Relaxed structures from a DFT study of the (31-44) twin boundary in hcp Ti

They can include metastable forms and reference structures, such as a clean host or a free molecule. Learned potentials proposed many of the starting structures, and made any amorphous part.

One form of the boundary (Ti88), relaxed in r2SCAN:
88
Lattice="5.4893 0 0 1.57 10.4678 0 0 0 26.6245" pbc="T T T"
Ti 6.152 6.248 0.319
Ti 3.388 5.43 0.499
Ti 1.354 8.938 0.765
Ti 4.086 8.1 0.981
Ti 0.568 1.286 1.51
Ti 3.31 0.469 1.666
Ti 1.384 4.004 1.952
Ti 4.108 3.184 2.189
Ti 2.174 6.784 2.707
Ti 4.911 5.973 2.871
Ti 2.942 9.55 3.183
Ti 5.672 8.73 3.375
Ti 2.156 1.846 3.922
Ti 4.888 1.03 4.115
Ti 2.982 4.606 4.407
Ti 5.728 3.773 4.574
Ti 3.742 7.4 5.073
Ti 6.469 6.559 5.296
Ti 4.458 10.094 5.61
Ti 1.71 9.274 5.754
Ti 3.784 2.489 6.322
Ti 1.007 1.603 6.587
Ti 4.562 5.17 6.766
Ti 1.81 4.349 6.946
Ti 2.547 7.175 7.632
Ti 5.257 7.972 7.662
Ti 4.398 0.101 7.914
Ti 3.192 9.817 8.164
Ti 2.98 2.095 9.046
Ti 5.834 3.119 9.034
Ti 6.265 5.885 9.135
Ti 3.684 4.728 9.211
Ti 0.147 0.732 10.221
Ti 3.833 7.456 10.217
Ti 6.639 8.356 10.302
Ti 4.618 10.164 10.321
Ti 2.416 4.919 11.284
Ti 5.201 5.513 11.522
Ti 4.485 2.902 11.616
Ti 1.757 2.198 11.702
Ti 2.593 9.774 12.406
Ti 3.794 0.151 12.685
Ti 1.798 7.046 12.877
Ti 4.564 7.907 13.004
Ti 0.907 4.22 13.631
Ti 3.672 5.038 13.811
Ti 5.705 1.53 14.077
Ti 2.973 2.368 14.293
Ti 6.491 9.182 14.823
Ti 3.749 9.999 14.978
Ti 5.675 6.464 15.265
Ti 2.952 7.283 15.502
Ti 4.886 3.684 16.019
Ti 2.148 4.495 16.184
Ti 4.117 0.918 16.495
Ti 1.388 1.738 16.687
Ti 4.904 8.622 17.235
Ti 2.172 9.437 17.427
Ti 4.078 5.862 17.719
Ti 1.332 6.695 17.887
Ti 3.318 3.067 18.385
Ti 0.59 3.908 18.609
Ti 2.601 0.374 18.922
Ti 5.349 1.194 19.066
Ti 3.275 7.979 19.634
Ti 6.053 8.865 19.9
Ti 2.498 5.297 20.078
Ti 5.25 6.119 20.258
Ti 4.512 3.293 20.944
Ti 1.802 2.496 20.974
Ti 2.662 10.367 21.226
Ti 3.868 0.651 21.476
Ti 1.226 7.349 22.346
Ti 0.795 4.583 22.447
Ti 4.079 8.373 22.358
Ti 3.375 5.74 22.523
Ti 3.227 3.012 23.53
Ti 6.912 9.736 23.534
Ti 2.442 0.304 23.634
Ti 0.42 2.111 23.614
Ti 4.643 5.549 24.597
Ti 1.859 4.955 24.834
Ti 2.574 7.566 24.929
Ti 5.303 8.27 25.014
Ti 4.466 0.694 25.718
Ti 3.265 10.317 25.997
Ti 5.261 3.422 26.189
Ti 2.495 2.56 26.317

One form of the boundary (Ti84), relaxed in r2SCAN:
84
Lattice="5.4893 0 0 1.57 10.4678 0 0 0 25.4373" pbc="T T T"
Ti 5.327 3.245 0.165
Ti 2.576 2.414 0.34
Ti 6.101 6.025 0.766
Ti 3.345 5.197 0.959
Ti 1.334 8.73 1.361
Ti 4.068 7.915 1.52
Ti 0.651 1.13 2.06
Ti 3.367 0.241 2.297
Ti 1.436 3.825 2.485
Ti 4.165 3.002 2.699
Ti 4.907 5.803 3.341
Ti 2.122 6.605 3.37
Ti 2.836 9.207 3.654
Ti 5.546 8.46 3.904
Ti 5.333 0.727 4.802
Ti 2.704 1.737 4.783
Ti 0.58 3.367 4.911
Ti 3.133 4.529 4.87
Ti 6.189 6.065 5.947
Ti 3.511 6.979 6.031
Ti 1.484 8.771 6.048
Ti 4.071 9.81 5.955
Ti 4.753 3.499 6.982
Ti 2.065 4.103 7.233
Ti 1.34 1.495 7.37
Ti 4.099 0.78 7.473
Ti 4.95 8.383 8.129
Ti 2.235 9.229 8.398
Ti 4.152 5.638 8.599
Ti 1.427 6.508 8.745
Ti 3.26 2.824 9.336
Ti 6.028 3.628 9.509
Ti 2.558 0.124 9.878
Ti 5.316 0.951 10.072
Ti 3.344 7.801 10.51
Ti 6.098 8.622 10.682
Ti 2.538 5.057 11.018
Ti 5.303 5.872 11.244
Ti 1.756 2.294 11.711
Ti 4.507 3.089 11.865
Ti 2.532 9.984 12.328
Ti 3.728 0.333 12.541
Ti 1.733 7.223 12.883
Ti 4.483 8.053 13.059
Ti 0.958 4.443 13.485
Ti 3.715 5.271 13.678
Ti 5.725 1.738 14.08
Ti 2.991 2.552 14.238
Ti 6.408 9.338 14.779
Ti 3.693 10.226 15.015
Ti 5.624 6.643 15.204
Ti 2.894 7.466 15.418
Ti 4.937 3.863 16.088
Ti 2.152 4.665 16.059
Ti 4.223 1.261 16.373
Ti 1.513 2.007 16.623
Ti 4.355 8.731 17.501
Ti 1.727 9.74 17.52
Ti 3.927 5.939 17.589
Ti 6.48 7.1 17.63
Ti 2.989 0.658 18.674
Ti 3.548 3.489 18.75
Ti 0.87 4.403 18.666
Ti 5.575 1.697 18.766
Ti 2.307 6.969 19.7
Ti 4.994 6.364 19.952
Ti 5.719 8.972 20.089
Ti 2.961 9.688 20.191
Ti 2.109 2.085 20.848
Ti 4.824 1.239 21.116
Ti 2.908 4.83 21.318
Ti 5.632 3.96 21.463
Ti 3.8 7.644 22.055
Ti 1.032 6.84 22.228
Ti 4.501 10.344 22.597
Ti 1.744 9.517 22.791
Ti 3.716 2.667 23.228
Ti 0.962 1.846 23.401
Ti 4.522 5.411 23.737
Ti 1.757 4.596 23.963
Ti 5.304 8.174 24.43
Ti 2.552 7.379 24.584
Ti 4.527 0.484 25.046
Ti 3.331 10.135 25.259

One form of the boundary (Ti88), relaxed in r2SCAN:
88
Lattice="5.4893 0 0 1.57 10.4678 0 0 0 26.6236" pbc="T T T"
Ti 2.139 3.675 0.115
Ti 5.694 7.272 0.634
Ti 2.928 6.452 0.868
Ti 6.493 9.991 1.153
Ti 3.746 9.173 1.309
Ti 5.714 2.357 1.837
Ti 2.956 1.519 2.053
Ti 0.924 5.029 2.326
Ti 3.65 4.21 2.502
Ti 1.815 7.896 3.122
Ti 4.537 7.038 3.263
Ti 1.049 0.137 3.448
Ti 5.338 9.765 3.723
Ti 4.5 2.187 4.424
Ti 1.738 2.89 4.514
Ti 2.456 5.5 4.614
Ti 5.158 4.903 4.855
Ti 3.898 8.361 5.832
Ti 1.874 10.165 5.816
Ti 2.897 0.726 5.909
Ti 6.579 7.454 5.908
Ti 0.953 4.738 6.932
Ti 3.525 5.893 6.994
Ti 5.728 2.103 7.083
Ti 3.094 3.121 7.089
Ti 5.941 9.825 7.973
Ti 1.657 0.108 8.219
Ti 5.294 7.182 8.499
Ti 2.514 7.977 8.469
Ti 4.555 4.358 9.185
Ti 1.819 5.18 9.374
Ti 3.752 1.613 9.544
Ti 1.042 2.499 9.808
Ti 4.457 9.283 10.378
Ti 1.716 10.104 10.524
Ti 3.727 6.568 10.838
Ti 6.488 7.411 11.058
Ti 2.985 3.781 11.56
Ti 5.729 4.614 11.725
Ti 2.145 1.04 12.016
Ti 4.903 1.856 12.211
Ti 2.929 8.739 12.756
Ti 5.689 9.558 12.948
Ti 2.168 5.983 13.26
Ti 4.92 6.793 13.427
Ti 1.366 3.196 13.946
Ti 4.131 4.016 14.18
Ti 0.566 0.477 14.465
Ti 3.314 1.295 14.621
Ti 1.345 8.11 15.149
Ti 4.103 8.948 15.365
Ti 6.136 5.439 15.637
Ti 3.41 6.257 15.814
Ti 5.244 2.571 16.434
Ti 2.522 3.43 16.575
Ti 6.011 10.331 16.759
Ti 1.721 0.703 17.035
Ti 2.56 8.281 17.736
Ti 5.321 7.578 17.826
Ti 4.604 4.968 17.926
Ti 1.901 5.565 18.167
Ti 5.185 0.302 19.128
Ti 3.161 2.107 19.144
Ti 0.48 3.013 19.22
Ti 4.162 9.742 19.221
Ti 6.106 5.729 20.243
Ti 3.535 4.574 20.306
Ti 3.965 7.347 20.4
Ti 1.332 8.365 20.395
Ti 1.118 0.642 21.285
Ti 5.403 10.36 21.531
Ti 4.545 2.49 21.78
Ti 1.765 3.286 21.811
Ti 2.504 6.11 22.496
Ti 5.24 5.288 22.686
Ti 3.308 8.855 22.856
Ti 6.018 7.969 23.12
Ti 2.602 1.185 23.69
Ti 5.343 0.364 23.835
Ti 3.332 3.9 24.15
Ti 0.571 3.057 24.37
Ti 4.075 6.687 24.871
Ti 1.331 5.854 25.037
Ti 4.914 9.427 25.328
Ti 2.156 8.611 25.522
Ti 4.13 1.729 26.068
Ti 1.37 0.909 26.26
Ti 4.892 4.485 26.572

One form of the boundary (Ti92), relaxed in r2SCAN:
92
Lattice="5.4893 0 0 1.57 10.4678 0 0 0 27.9598" pbc="T T T"
Ti 3.005 2.988 0.127
Ti 3.788 5.746 0.417
Ti 1.086 6.496 0.353
Ti 1.829 9.178 0.897
Ti 4.571 8.382 1.14
Ti 1.049 1.564 1.585
Ti 3.823 0.709 1.81
Ti 1.873 4.365 2.284
Ti 4.594 3.531 2.441
Ti 2.61 7.036 2.759
Ti 5.323 6.225 2.911
Ti 3.404 9.83 3.313
Ti 6.163 8.994 3.555
Ti 2.648 2.157 4.006
Ti 5.406 1.347 4.237
Ti 0.656 4.044 4.833
Ti 3.424 4.84 4.759
Ti 4.19 7.648 5.111
Ti 1.434 6.758 5.278
Ti 3.436 0.006 5.671
Ti 2.266 9.622 5.966
Ti 4.216 2.742 6.65
Ti 1.503 1.951 6.651
Ti 4.981 5.4 7.079
Ti 5.793 8.134 7.349
Ti 2.136 4.571 7.37
Ti 2.991 7.24 7.65
Ti 3.938 10.159 8.138
Ti 5.05 0.621 8.237
Ti 3.017 2.468 9.358
Ti 3.716 5.292 9.597
Ti 1.009 6.091 9.598
Ti 1.83 8.813 9.616
Ti 5.716 3.149 9.665
Ti 4.62 8.168 9.711
Ti 1.972 0.07 10.777
Ti 4.704 0.534 10.961
Ti 2.817 7.184 11.581
Ti 2.045 4.515 11.774
Ti 5.616 8.166 11.932
Ti 4.894 5.38 12.088
Ti 4.053 2.706 12.361
Ti 1.293 1.859 12.549
Ti 2.18 9.533 13.1
Ti 4.881 10.395 13.409
Ti 1.307 6.692 13.899
Ti 4.054 7.48 14.107
Ti 5.973 3.972 14.333
Ti 3.271 4.722 14.397
Ti 5.231 1.29 14.877
Ti 2.489 2.086 15.12
Ti 6.011 8.904 15.565
Ti 3.236 9.759 15.79
Ti 5.186 6.103 16.264
Ti 2.466 6.937 16.421
Ti 4.45 3.432 16.739
Ti 1.736 4.243 16.891
Ti 3.655 0.638 17.293
Ti 0.896 1.474 17.535
Ti 4.411 8.311 17.986
Ti 1.653 9.121 18.217
Ti 3.636 5.628 18.739
Ti 6.404 6.424 18.813
Ti 2.869 2.82 19.091
Ti 5.625 3.71 19.258
Ti 3.623 10.462 19.651
Ti 4.793 0.846 19.946
Ti 2.843 7.726 20.63
Ti 5.557 8.517 20.631
Ti 2.078 5.068 21.058
Ti 1.266 2.334 21.329
Ti 4.923 5.897 21.35
Ti 4.068 3.227 21.63
Ti 3.122 0.309 22.117
Ti 2.009 9.846 22.217
Ti 4.042 8 23.338
Ti 5.229 1.655 23.596
Ti 6.05 4.377 23.578
Ti 3.344 5.176 23.576
Ti 1.343 7.319 23.645
Ti 2.439 2.299 23.691
Ti 5.087 10.397 24.757
Ti 2.356 9.934 24.941
Ti 4.243 3.283 25.561
Ti 5.014 5.952 25.754
Ti 1.443 2.302 25.912
Ti 2.165 5.088 26.068
Ti 3.006 7.762 26.34
Ti 5.766 8.608 26.529
Ti 4.879 0.935 27.08
Ti 2.179 0.073 27.389
Ti 5.753 3.776 27.879

One form of the boundary (Ti84), relaxed in r2SCAN:
84
Lattice="5.4893 0 0 1.57 10.4678 0 0 0 25.4474" pbc="T T T"
Ti 1.304 4.007 0.177
Ti 4.026 3.175 0.364
Ti 4.8 5.944 0.925
Ti 2.048 6.819 0.893
Ti 2.796 9.533 1.278
Ti 5.492 8.719 1.503
Ti 4.743 1.007 2.243
Ti 1.987 1.908 2.181
Ti 2.88 4.636 2.494
Ti 5.615 3.963 2.713
Ti 3.669 7.231 3.357
Ti 1.514 9.222 3.634
Ti 6.372 6.46 3.655
Ti 4.288 9.961 3.746
Ti 4.167 2.523 4.457
Ti 1.91 4.061 4.857
Ti 1.419 1.474 5.051
Ti 4.412 5.309 5.589
Ti 4.533 0.124 5.653
Ti 5.248 8.005 5.739
Ti 2.654 8.777 5.882
Ti 1.729 6.238 6.472
Ti 3.329 2.772 6.927
Ti 0.563 3.337 7.066
Ti 4.113 10.439 7.511
Ti 5.354 0.813 7.922
Ti 3.609 7.596 8.152
Ti 6.362 8.519 8.213
Ti 2.618 4.78 8.643
Ti 5.381 5.623 8.675
Ti 1.918 2.101 9.325
Ti 4.639 2.923 9.506
Ti 2.667 9.766 9.972
Ti 3.825 0.077 10.15
Ti 1.861 6.992 10.438
Ti 4.653 7.838 10.704
Ti 1.077 4.289 11.075
Ti 3.844 5.104 11.262
Ti 0.319 1.523 11.674
Ti 3.078 2.345 11.878
Ti 6.595 9.183 12.374
Ti 3.864 9.988 12.561
Ti 5.755 6.46 12.901
Ti 3.033 7.293 13.087
Ti 5.012 3.648 13.616
Ti 2.259 4.524 13.648
Ti 4.264 0.935 14.002
Ti 1.568 1.748 14.226
Ti 5.072 8.56 14.905
Ti 2.316 9.461 14.966
Ti 4.179 5.831 15.217
Ti 1.444 6.505 15.437
Ti 3.391 3.237 16.081
Ti 5.545 1.246 16.358
Ti 0.688 4.008 16.378
Ti 2.771 0.507 16.47
Ti 2.892 7.944 17.181
Ti 5.149 6.406 17.581
Ti 5.64 8.994 17.775
Ti 2.647 5.158 18.312
Ti 2.526 10.344 18.377
Ti 1.812 2.462 18.463
Ti 4.405 1.691 18.606
Ti 5.33 4.23 19.196
Ti 3.73 7.696 19.65
Ti 6.496 7.131 19.79
Ti 2.946 0.029 20.235
Ti 1.706 9.655 20.646
Ti 0.697 1.948 20.937
Ti 3.45 2.872 20.876
Ti 1.678 4.845 21.398
Ti 4.441 5.688 21.366
Ti 5.141 8.367 22.048
Ti 2.421 7.544 22.23
Ti 4.393 0.702 22.695
Ti 3.234 10.391 22.873
Ti 5.198 3.476 23.161
Ti 2.407 2.63 23.428
Ti 5.982 6.179 23.799
Ti 3.215 5.364 23.986
Ti 6.741 8.945 24.398
Ti 3.982 8.123 24.602
Ti 0.465 1.285 25.098
Ti 3.195 0.48 25.285

One form of the boundary (Ti84), relaxed in r2SCAN:
84
Lattice="5.4893 0 0 1.57 10.4678 0 0 0 25.4372" pbc="T T T"
Ti 3.691 1.989 0.141
Ti 1.767 5.567 0.484
Ti 4.491 4.75 0.696
Ti 2.546 8.324 1.159
Ti 5.284 7.529 1.313
Ti 1.772 0.638 1.78
Ti 6.066 10.291 2.005
Ti 2.567 3.388 2.342
Ti 5.303 2.568 2.514
Ti 3.355 6.185 2.952
Ti 6.087 5.359 3.146
Ti 4.067 8.862 3.516
Ti 1.299 8.059 3.688
Ti 3.386 1.275 4.278
Ti 0.622 0.405 4.425
Ti 4.194 3.995 4.626
Ti 1.42 3.15 4.895
Ti 2.139 6.015 5.552
Ti 4.87 6.729 5.656
Ti 5.594 9.337 5.79
Ti 2.791 8.733 6.044
Ti 5.471 1.746 6.994
Ti 3.445 3.541 6.975
Ti 2.66 0.834 7.075
Ti 6.034 4.576 7.069
Ti 4.107 8.602 8.113
Ti 3.372 5.962 8.224
Ti 6.232 6.971 8.242
Ti 6.658 9.763 8.154
Ti 2.018 3.224 9.121
Ti 4.797 3.973 9.37
Ti 1.38 0.566 9.682
Ti 4.083 1.371 9.655
Ti 2.207 8.235 10.325
Ti 4.966 9.057 10.539
Ti 1.408 5.474 10.727
Ti 4.182 6.363 10.965
Ti 0.54 2.681 11.505
Ti 3.296 3.496 11.663
Ti 6.876 10.43 12.065
Ti 2.573 0.79 12.257
Ti 6.108 7.647 12.684
Ti 3.368 8.478 12.859
Ti 5.292 4.9 13.202
Ti 2.569 5.717 13.415
Ti 4.513 2.144 13.878
Ti 1.775 2.939 14.031
Ti 5.288 9.83 14.498
Ti 0.993 0.176 14.724
Ti 4.492 7.079 15.06
Ti 1.757 7.9 15.232
Ti 3.705 4.282 15.671
Ti 0.973 5.109 15.865
Ti 2.992 1.606 16.234
Ti 5.761 2.409 16.407
Ti 3.673 9.193 16.997
Ti 6.438 10.063 17.144
Ti 2.865 6.473 17.344
Ti 5.639 7.318 17.613
Ti 4.921 4.452 18.27
Ti 2.189 3.739 18.375
Ti 1.465 1.131 18.509
Ti 4.269 1.734 18.762
Ti 3.614 6.927 19.694
Ti 1.588 8.722 19.712
Ti 1.025 5.892 19.788
Ti 4.399 9.634 19.794
Ti 2.953 1.866 20.832
Ti 0.401 0.705 20.872
Ti 3.688 4.506 20.943
Ti 0.827 3.497 20.961
Ti 5.041 7.244 21.839
Ti 2.263 6.494 22.088
Ti 2.977 9.097 22.374
Ti 5.679 9.902 22.401
Ti 4.852 2.233 23.044
Ti 2.093 1.411 23.257
Ti 5.651 4.994 23.445
Ti 2.877 4.105 23.683
Ti 6.519 7.787 24.223
Ti 3.764 6.972 24.382
Ti 0.183 0.038 24.783
Ti 4.487 9.678 24.976
Ti 0.952 2.821 25.402

The cleaved cell (Ti84, net moment 0.5 μB), relaxed in r2SCAN:
84
Lattice="5.4893 0 0 1.57 10.4678 0 0 0 38.4474" pbc="T T F"
Ti 6.509 8.764 6.935
Ti 3.768 9.644 7.112
Ti 5.789 6.026 7.452
Ti 3.049 6.863 7.62
Ti 4.923 3.244 7.955
Ti 2.275 4.114 8.199
Ti 4.309 0.441 8.618
Ti 1.569 1.361 8.818
Ti 5.053 8.173 9.15
Ti 2.328 9.046 9.384
Ti 4.307 5.414 9.723
Ti 1.565 6.262 9.91
Ti 3.514 2.686 10.322
Ti 0.766 3.484 10.468
Ti 4.306 10.39 10.975
Ti 5.479 0.721 11.177
Ti 3.467 7.613 11.567
Ti 6.221 8.416 11.776
Ti 2.685 4.857 12.172
Ti 5.442 5.675 12.357
Ti 1.921 2.096 12.741
Ti 4.672 2.919 12.906
Ti 2.711 9.782 13.378
Ti 3.896 0.154 13.606
Ti 1.915 7.012 13.997
Ti 4.657 7.85 14.145
Ti 1.121 4.246 14.573
Ti 3.889 5.064 14.797
Ti 0.382 1.546 15.129
Ti 3.144 2.342 15.311
Ti 6.618 9.191 15.809
Ti 3.89 9.975 16.011
Ti 5.781 6.471 16.366
Ti 3.058 7.307 16.613
Ti 5.044 3.648 17.138
Ti 2.289 4.519 17.125
Ti 4.299 0.931 17.444
Ti 1.606 1.756 17.684
Ti 5.121 8.577 18.364
Ti 2.359 9.475 18.411
Ti 4.202 5.836 18.711
Ti 1.46 6.486 18.911
Ti 3.417 3.238 19.566
Ti 5.571 1.23 19.815
Ti 2.798 0.502 19.925
Ti 0.707 3.993 19.865
Ti 2.943 7.938 20.614
Ti 5.22 6.378 21.088
Ti 5.695 9.01 21.234
Ti 2.671 5.164 21.767
Ti 2.577 10.328 21.847
Ti 1.845 2.459 21.94
Ti 4.434 1.68 22.056
Ti 5.337 4.201 22.681
Ti 3.759 7.724 23.134
Ti 6.524 7.164 23.297
Ti 2.988 0.026 23.715
Ti 1.748 9.672 24.134
Ti 0.721 1.939 24.407
Ti 3.474 2.85 24.363
Ti 1.723 4.85 24.838
Ti 4.472 5.704 24.808
Ti 5.167 8.398 25.554
Ti 2.453 7.553 25.749
Ti 4.409 0.701 26.192
Ti 3.257 10.401 26.333
Ti 5.203 3.468 26.594
Ti 2.397 2.632 26.923
Ti 5.995 6.147 27.22
Ti 3.241 5.358 27.401
Ti 6.8 8.981 27.98
Ti 4.079 8.164 28.14
Ti 0.505 1.279 28.587
Ti 3.251 0.418 28.783
Ti 1.28 4.059 29.087
Ti 4 3.205 29.264
Ti 2.086 6.832 29.561
Ti 4.822 5.925 29.809
Ti 2.795 9.57 30.275
Ti 5.473 8.72 30.506
Ti 2.012 1.905 30.855
Ti 4.749 1.074 31.032
Ti 2.718 4.683 31.334
Ti 5.449 3.798 31.513

The cleaved cell (Ti84, net moment 0.3 μB), relaxed in r2SCAN:
84
Lattice="5.4893 0 0 1.57 10.4678 0 0 0 38.4474" pbc="T T F"
Ti 4.924 3.224 6.913
Ti 2.181 4.104 7.084
Ti 4.199 0.47 7.432
Ti 1.456 1.308 7.604
Ti 4.897 8.162 7.958
Ti 2.25 9.035 8.212
Ti 4.284 5.359 8.622
Ti 1.549 6.284 8.8
Ti 3.465 2.628 9.111
Ti 0.746 3.503 9.36
Ti 4.294 10.339 9.716
Ti 5.464 0.72 9.898
Ti 3.482 7.598 10.33
Ti 6.224 8.392 10.48
Ti 2.705 4.854 10.971
Ti 5.458 5.655 11.182
Ti 1.883 2.071 11.539
Ti 4.634 2.875 11.709
Ti 2.663 9.775 12.151
Ti 3.853 0.126 12.363
Ti 1.892 7.007 12.784
Ti 4.63 7.85 12.915
Ti 1.103 4.212 13.361
Ti 3.873 5.051 13.603
Ti 0.351 1.515 13.922
Ti 3.117 2.315 14.102
Ti 6.599 9.177 14.59
Ti 3.869 9.96 14.782
Ti 5.772 6.463 15.139
Ti 3.043 7.291 15.389
Ti 5.019 3.625 15.929
Ti 2.26 4.498 15.916
Ti 4.271 0.909 16.24
Ti 1.58 1.732 16.47
Ti 5.096 8.557 17.153
Ti 2.339 9.455 17.197
Ti 4.188 5.818 17.478
Ti 1.445 6.468 17.703
Ti 3.394 3.225 18.352
Ti 5.539 1.218 18.594
Ti 2.767 0.489 18.722
Ti 0.679 3.971 18.659
Ti 2.91 7.932 19.422
Ti 5.175 6.363 19.851
Ti 5.664 8.992 20.013
Ti 2.648 5.14 20.56
Ti 2.531 10.322 20.628
Ti 1.822 2.441 20.737
Ti 4.419 1.674 20.853
Ti 5.318 4.194 21.48
Ti 3.735 7.686 21.932
Ti 6.501 7.112 22.045
Ti 4.536 10.463 22.463
Ti 1.717 9.619 22.904
Ti 0.699 1.915 23.197
Ti 3.442 2.834 23.156
Ti 1.69 4.834 23.64
Ti 4.448 5.671 23.62
Ti 5.145 8.34 24.321
Ti 2.423 7.5 24.53
Ti 4.394 0.679 24.934
Ti 3.252 10.356 25.097
Ti 5.192 3.457 25.392
Ti 2.385 2.602 25.731
Ti 5.94 6.123 26.07
Ti 3.188 5.311 26.201
Ti 6.75 8.95 26.678
Ti 4.003 8.116 26.903
Ti 0.457 1.237 27.302
Ti 3.206 0.41 27.503
Ti 1.264 4.004 27.972
Ti 4.007 3.211 28.056
Ti 2.058 6.76 28.471
Ti 4.799 5.915 28.718
Ti 2.815 9.535 29.084
Ti 5.561 8.682 29.302
Ti 2.079 1.888 29.62
Ti 4.81 0.951 29.853
Ti 2.768 4.608 30.231
Ti 5.415 3.733 30.463
Ti 3.548 7.366 30.805
Ti 6.298 6.523 30.959
Ti 4.253 10.162 31.328
Ti 1.507 9.264 31.534
